DFT results

Cu substituting for Si at the Σ5 (310)[001] symmetric tilt grain boundary in diamond-cubic Si (substituting on the most compressed Si site, charge 0, one solute atom per 0.94 nm²) was studied in r²SCAN (remark: not checked against measurements), where its segregation energy from a substitutional site in bulk Si (negative if bound) equals -0.21 eV.